First-principles data

1. chlorine-terminated silicon (111) surface (one Cl per topmost atom) after replacing 2.6 chlorine atoms per square nanometer with fluorine, recoil ejection of SiF from the surface, whole SiF group kicked along the outward surface normal, 3 Si–Si bonds to the surface, group's Si atom 2.06 Å below the topmost atom, 1.15 nm² cell, 0 K: r²SCAN molecular dynamics (remark: not checked against measurements) estimated residual outward kinetic energy of SiF after escape, for a recoil energy of 7.731 eV 0.41 eV, estimated residual outward kinetic energy of SiF after escape, for a recoil energy of 8.952 eV 1.76 eV
2. HCOOH* dissociation into HCO* and OH* on O-precovered Ru(0001) (5.9 O/nm²), slab area 1.02 × 10⁻¹⁴ cm² per cell: r²SCAN+rVV10//rev-vdW-DF2 (remark: the same calculation in rev-vdW-DF2 missed its lab check on clean surfaces' barriers; the barrier may be too high, as the path starts above the reactants' lowest state) activation barrier relative to the adsorbed reactant 0.89 eV, activation barrier for the back reaction starting from separately adsorbed products 0.84 eV, difference in gas-referenced transition-state energy between the covered and clean surfaces (covered − clean) 0.47 eV
3. W in place of one Si atom 2.6 Å below the Si/Ti-terminated Ti5Si3(0001) surface: rev-vdW-DF2 W height above the topmost atoms of the clean surface -2.50 Å, off-site relaxation distance of tungsten 0.20 Å, W–Ti nearest-neighbour distance 2.60 Å, W–Si nearest-neighbour distance 2.72 Å, net charge on tungsten (Bader partitioning) -1.50 e, largest atomic displacement in the host lattice 0.20 Å
4. single W adatom at a close-packed step on the Pt(100) surface: r²SCAN+rVV10 (remark: this method missed its lab check on metal adatoms; the adatom is metastable, as it's lower once it enters or rearranges the surface; the program warned about an electronic state) ΔE_ads at the bottom of the step, from the free atom (negative for exothermic adsorption) -8.055 eV
5. NbAl3 (I4/mmm), D022 structure, in tension along [111], other stresses relaxed: RPBE (remark: past the first instability in r2SCAN) Cauchy stress at 30% tensile strain 19.3 GPa
6. an adatom of Cl on free-standing monolayer BiOCl: hybrid DFT (HSE06) (remark: such values missed their lab check) charge-state transition level (0/-1) referenced to the VBM 1.27 eV, charge-state transition level (0/-1) under the CBM 2.50 eV, position of the 0/-1 defect transition level relative to E_vac -6.91 eV
7. Si–N bond scission in aqueous SiF₃-NHBH₂, a molecular model of SiBN, by H2O with the aid of H₃PO₄, with 3 extra explicit water molecules and 1 M etchant, via an associative route: PBE0-D3(BJ)/SMD//B3LYP-D4 (remark: this method missed its lab check; ωB97M-V's Si-N barriers are far below those from measured etch rates) Gibbs energy of activation at 25 °C taken as the largest increase from the reactants or any preceding minimum 59.0 kJ/mol, common logarithm of the transition-state theory (TST) rate per bond per second in 1 molar etchant at 25 °C 2.5
8. TiO₂:Er,H (rutile, 1 Er_Ti + 1 H_i in 16 f.u.), lowest-energy ordering found, stress-free lattice, symmetry P1, ideal rutile axes chosen so that a ≤ b, single domain, mechanically clamped response at 0 K: DFT (PBEsol) (remark: the same calculation in r2SCAN+rVV10 missed its lab check; the rutile cell can't hold a distortion that may lower it; the cell is polar, so this may be a frozen ferroelectric's response; undoped rutile TiO2 comes out much too soft) smallest principal component of the static permittivity tensor 174, median eigenvalue of the static permittivity tensor ε_s 240, largest principal static dielectric constant 331
9. an N vacancy near the interface of SiO2 on the polar faces of Al0.25Ga0.75N, 3.9 Å into the Al0.25Ga0.75N from interface 1, the metal face, (0001), of Al0.25Ga0.75N against SiO2, at a site bonded to 2 Al + 2 Ga: HISS (remark: one site in one model; a metastable level in HSE06; includes a wider rearrangement of the stack; the same calculation in HSE06 missed its lab check) thermodynamic charge transition level ε(+2/+1) referenced to the Al₀.₂₅Ga₀.₇₅N valence band maximum 0.97 eV
10. Al(111) (clean surface), ordered monolayer of the amine C4H11N (R-NH2 → RNH2*, R = butyl), Γ = 4.84 molecules nm⁻², 1/cell: BEEF-vdW on rev-vdW-DF2 geometries (remark: not checked against measurements) substrate workfunction (WF) before SAM deposition 4.32 eV
11. amorphous In-Ga oxide (In:Ga = 2:1), O atom (bonded to 1 In and 2 Ga; 2.60 Å from the defect) at an O vacancy with one H 4.3 Å away (charge -1; as H on metal; the missing O was bonded to 2 In and 1 Ga; the metals nearest to the vacant site are In at 1.8 Å, In at 2.0 Å, In at 2.2 Å, In at 2.3 Å and In at 3.8 Å): DFT (r2SCAN) (remark: not checked against measurements; a learned potential made the glass; it may ionize in a larger cell; metals trap two of the electrons, and in HSE06 such forms are almost never as stable as charge +1; without the cell's charged background, about 0.2 eV higher per unit of positive charge; with the core hole its sign may differ) O 1s XPS binding energy shift (initial-state approximation) referenced to the mean of all O sites in the defect-free film 0.15 eV, defect-induced initial-state shift in the O 1s binding energy of the same atom -0.05 eV
12. BeCu (Pm3̄m, no. 221), fully relaxed (110)[001] shear deformation: DFT (r2SCAN) (remark: past the first instability in r2SCAN) lowest phonon frequency at 14% shear strain (small-supercell wavevectors, translational modes excluded, negative if imaginary) -1.43 THz, lowest phonon frequency at 21% shear strain (small-supercell wavevectors, translational modes excluded, negative if imaginary) -4.32 THz
13. Ir(Me-amd)(CO)2 adsorbed on Ir(111) precovered with 11.2 Al per nm², 1.61 nm² cell, Me-amd: N,N'-dimethylacetamidinate: r²SCAN+rVV10//rev-vdW-DF2 (remark: the same calculation in rev-vdW-DF2 missed its lab check on clean surfaces; the surface itself rearranges; an adsorbed state may be short-lived; the search may have missed a lower arrangement of the layer; it binds differently on the clean surface) adsorption energy difference from the bare surface (positive if weaker) -0.69 eV
14. cubic diamond (C), defect pair of an O substitutional and a Be substitutional, net magnetization 1 μB (q = +1), 0 μB (q = 0): HSE06 + one-dimensional multiphonon theory (remark: from an extrapolated curve; such values missed their lab check badly, and real capture can be far faster) σ_p (direct multiphonon, 300 K, q = 0) 2.7e-14 cm², σ_p (direct multiphonon, 150 K, q = 0) 3.8e-14 cm², σ_p (direct multiphonon, 450 K, q = 0) 2.2e-14 cm², direct multiphonon hole capture coefficient at 300 K for the defect in charge state 0 4e-07 cm³/s, thermal activation energy of σ_p near 300 K, hole capture by the defect in charge state 0 -0.01 eV
15. slab of Si₀.₅Ge₀.₅(100)-(2×1) with one Cl at each end of every surface dimer, one impact of a neutral 35 eV Ar atom, incidence angle 0° from the normal, aiming point displaced 0.1 Å from the centre of the widest gap between the outermost atoms, closest approach of the incident line 1.85 Å to Ge 1.2 Å down and 0.23 Å to Ge 2.5 Å down from the top, substrate temperature 0 K, at the moment of largest force on the projectile: RPBE on r²SCAN geometries (remark: not checked against measurements; one trajectory, not a mean) potential energy with respect to the substrate at rest and the projectile at infinite separation 24.86 eV
16. MoF₅ + SiH(CH₃)₃ → MoHF₄ + SiF(CH₃)₃ (gas-phase ligand exchange): r²SCAN-D4//ωB97X-D3(BJ) (remark: not checked against measurements) 298 K reaction enthalpy -53.1 kJ/mol
17. amorphous In-Zn oxide (In:Zn = 2:1), Zn atom (bonded to 3 O and 1 H; to 4 O without the defect; 1.62 Å from the defect) at an O vacancy holding two H (charge 0; as two H on metals; the missing O was bonded to 1 In and 2 Zn; nearest metals Zn at 2.0 Å, In at 2.1 Å, Zn at 2.3 Å, In at 3.4 Å and In at 3.4 Å): HSE06 on r²SCAN geometries (remark: such values missed their lab check; a learned potential made the glass) ⁶⁷Zn NMR quadrupolar coupling parameter C_Q 25.2 MHz
18. β-SiC, Ni incorporated on the Si sublattice, 3C polytype, charge 0, spin 1, about Cs symmetry, nucleus: Ni with 4 C at 1.95 to 1.96 Å, part of the defect and with the most spin: hybrid DFT (HSE06) (remark: transition-metal guests' couplings missed their lab check; the orbital term is left out, and may be large) ⁶¹Ni anisotropic hyperfine interaction constant b (A_∥ = a + 2b) 21.2 MHz
19. an extra Co atom in amorphous HfAl2O5, charge +2, mean over cells: DFT (r2SCAN) (remark: not checked against measurements; a learned potential made the glass; a lower path may be missing) diffusion barrier for 10 Å of travel starting at the global-minimum site 2.25 eV
20. monoclinic HfO2 (P21/c), Sc on Hf's site next to Zr on Hf's site, charge 0, spin 1/2, about C1 symmetry, nucleus: Hf with 7 O at 2.03 to 2.21 Å, 2.14 Å from the atom with the most spin: hybrid DFT (HSE06) (remark: the isotropic part lacks core polarization) isotropic component of the ¹⁷⁷Hf hyperfine tensor -19.0 MHz, ¹⁷⁷Hf anisotropic hyperfine parameter b (A∥ = a + 2b) -0.80 MHz
21. wurtzite AlN, defect pair of a N self-interstitial and Y incorporated on the Al sublattice, charge 0, spin 1/2, about Cs symmetry, nucleus: Al with 5 N at 1.88 to 1.91 Å, 1.9 Å from the atom with the most spin: hybrid DFT (HSE06) ²⁷Al nuclear quadrupole coupling constant (NQCC) 7.54 MHz, electric field gradient asymmetry parameter 0.70, net spin within the atom's Voronoi cell -0.005 electrons, PAW-sphere s spin population of the atom -0.001 electrons, local p-channel spin population (PAW-sphere projection) -0.004 electrons, d-projected spin magnetization within the atom's PAW sphere -0.001 electrons
22. an O vacancy with added N near the interface of Al2SiO5 on GaN(0001), 0.8 Å into the amorphous Al2SiO5 from interface 1, the Ga face, (0001), of GaN against Al2SiO5: hybrid DFT (HSE06) (remark: one site in one model) total spin moment in charge state -1 0.00 μ_B, shortest bond length of the N atom, to Al, charge state -1 1.778 Å, Q(N) from IAO analysis, charge state -1 -1.09 e
23. indium zinc oxide (amorphous, 5 In per 1 Zn), O atom (bonded to 4 In; 2.79 Å from the defect) at an O vacancy holding one H (charge +1; as H on metal; the missing O was bonded to 2 In and 1 Zn; nearest metals Zn at 1.9 Å, In at 2.2 Å, In at 2.5 Å, Zn at 3.2 Å and In at 3.2 Å): HSE06 on r²SCAN geometries (remark: such values missed their lab check; a learned potential made the glass; the sign means little, as η is near 1) ¹⁷O QCC (C_Q) 3.84 MHz
24. sphalerite ZnTe, Zn vacancy, net magnetization 1 μB (q = -1), 0 μB (q = -2): DFT (r2SCAN) (remark: depends on the cell's size; such barriers missed their lab check, and real ones can be far lower) Marcus-theory energy barrier to hole capture, initial charge -2 0.29 eV